transition-state theory on r2SCAN+rVV10 (no better than guessing on published processes) gives the initial uptake of tricarbonyl(trimethylenemethane)ruthenium after the inhibitor bis(dimethylamino)dimethylsilane (100 Pa; a full layer wherever it stays) on clean Ru(0001) compared with amorphous Ta₂O₅ with an OH density of 4.7 nm⁻² (at 10 Pa precursor) (remark: this method missed its lab check on sticking probabilities; first steps on ideal surfaces, not a film's selectivity; one patch of a glass that a learned potential made; the slab has a lower form; this approach missed its lab check on selectivity; uptake on Ru(0001) may be too high) a log10 of the relative uptake rate on Ru(0001) versus Ta₂O₅ at 150 °C of 13.2.